Crystal & Space group & Method & ΔE$_{f}$ [eV per atom] \\
\hline
Au$_{2}$CuSn$_{4}$ & R$\bar{3}$m & AM05 & -0.14 \\
cadmium diphosphide & R3m & rev-vdW-DF2 & 0.08 \\